Compound	Space group	Case	Method	Volume [Å³/atom]
TiV$_2$W$_3$N$_6$	#44	-3% uniaxial strain parallel to [001]	DFT-r2SCAN	9.4